formula  symmetry  case  method  remark  specific surface energy [J m⁻²]
MgLaCu2Al  I-4m2, No. 119  (1 0 0)-oriented surface, 4.1 Å film  HSEsol  doubtful: it includes the strain energy of another functional's geometry  1.16
AuSn2  C2/c  (001) surface, 4.3 Å film  r²SCAN  -  0.54